Simulation summary

4H-SiC (space group P63mc), Al on Si's site next to vanadium (V, which isn't a vacancy) on Si's site, 4H polytype, charge -1, spin 1/2, on the hexagonal site of Si and the quasi-cubic site of Si, about Cs symmetry, nucleus: V with 4 C at 1.92 to 1.98 Å, part of the defect and with the most spin
functional: DD-PBE0 on HSE06 geometries
remark: transition-metal guests' couplings missed their lab check; the orbital term is left out, and may be large
isotropic ⁵¹V hyperfine coupling a: -62.1 MHz
axial ⁵¹V hyperfine coupling b (A∥ = a + 2b): -90.5 MHz

zinc-blende SiGe, interstitial vanadium, an ordered alloy, charge 0, spin 1/2, about C3v symmetry, nucleus: V with 4 Si at 2.42 to 2.53 Å and 6 Ge at 2.78 to 2.85 Å, part of the defect and with the most spin
functional: DD-PBE0 on HSE06 geometries
remark: transition-metal guests' couplings missed their lab check; the ground state is unsure; the orbital term is left out, and may be large
isotropic ⁵¹V hyperfine coupling a: -68.9 MHz
axial ⁵¹V hyperfine coupling b (A∥ = a + 2b): 36.6 MHz